Computed values

| Formula | System | Method | Sc-O distance (bond to the leaving group) [Å] | Magnitude of the imaginary frequency [cm-1] | Sc-F distance (forming bond) [Å] | Angle between the forming bond and the bond to the leaving group [degrees] |
|---|---|---|---|---|---|---|
| TS1 structure for attack of HF on ScCl2(H2O)-OSc(OH)2(H2O) (a molecular model of Sc2O3) leading to Sc–O cleavage in water | 3 further explicit waters, etchant at 1 mol/L, a path on which the metal first binds the new group; at this point: Sc-F forms | B3LYP-D4/C-PCM | 2.083 | 121 | 2.829 | 74 |